1. (110) Ta8Au surface (I4/mmm), 20.4 Å slab: r2SCAN+SOC work function Φ 4.81 eV
2. (010) Pb5HgTe6 surface (C2/m), 6.8 Å slab: DFT-PBEsol work function Φ 4.35 eV
3. (10-10) RhPdAs surface (P-62m), 22.3 Å slab: hybrid DFT (HSE06) work function Φ 4.70 eV
4. (110) HfPdCuIn surface (F-43m), 11.3 Å slab: DFT-PBEsol work function Φ 4.34 eV
5. ScIrGa (P-62m), (10-10) surface, 18.2 Å film: DFT-PBEsol work function Φ 3.61 eV
6. (010) Hf2S3 surface (C2/m), 15.9 Å slab: DFT-PBEsol work function Φ 4.06 eV
7. (10-11) AlB2-type VB2 surface (P6/mmm), 11.7 Å slab: mBEEF work function Φ 4.70 eV; vs experiment: VB2 (P6/mmm): work function 3.98 eV (extrapolated to 0 K from linear high-temperature dependence)
8. (001) La4Y4Sc surface (I4/mmm), 10.1 Å slab: hybrid DFT (HSE06) work function Φ 2.64 eV
9. (110) CaLaCuGa surface (F-43m), 7.7 Å slab: r2SCAN+SOC work function Φ 3.24 eV
10. CaZrIr2Al (I-4m2), (100) surface, 6.3 Å film: hybrid DFT (HSE06) work function Φ 3.61 eV
11. (10-10) La2Zn6Ge3 surface (P-62m), 19.7 Å slab: r2SCAN+SOC work function Φ 3.19 eV
12. HfTiV2Se8 (C2/m), atomically thin sheet, 2L: rVV10 work function Φ 5.54 eV